Calculated properties

| formula | symmetry | method | magnetic moment [μB per atom] |
|---|---|---|---|
| La4Cu2ZnMoO12 | C2/m | r2SCAN+U | 0.00 |
| Ti₄NiZn₃ | P4/mmm, tetragonal | DFT-r2SCAN | 0.00 |